Computed values

crystal & symmetry & system & theory & remark & result \\
\hline
CuAl2 & I4/mcm, #140 & unsupported (110) film with a thickness of 3.11 nm, made, 29 atomic layers, both faces Al-terminated and cut 1.35 Å above the next Al layer, with 4.9 N atoms/nm² adsorbed in an ordered layer on the top face, 300 K, current along [001], by projection on atomic spheres & r2SCAN meta-GGA & - & ballistic conductance projected onto layer 6 from the top (Al), normalised to the total 1.4 %; ballistic conductance projected onto layer 7 from the top (Cu), normalised to the total 7.3 %; ballistic conductance projected onto layer 8 from the top (Al), normalised to the total 1.6 %; ballistic conductance projected onto layer 9 from the top (Al), normalised to the total 3.3 %; ballistic conductance projected onto layer 10 from the top (Al), normalised to the total 1.5 %; ballistic conductance projected onto layer 11 from the top (Cu), normalised to the total 7.9 % \\
TiAl & P4/mmm, #123 & freestanding [100]-oriented nanowire, 1.01 nm in diameter,, indices of the four-atom cell, 20 atoms per repeat, as Al10Ti10, 300 K, current along the wire, by projection on atomic spheres & r2SCAN meta-GGA & magnetic here, unlike the bulk, perhaps spuriously & fraction of the ballistic conductance carried by undercoordinated atoms 84.0 % \\
PtAl2 & Fm-3m, #225 & freestanding [110]-oriented nanowire, 1.14 nm in diameter,, 25 atoms per repeat, as Al16Pt9, 300 K, current along the wire, by projection on atomic spheres & r2SCAN meta-GGA & - & fraction of the ballistic conductance carried by undercoordinated atoms 81.0 % \\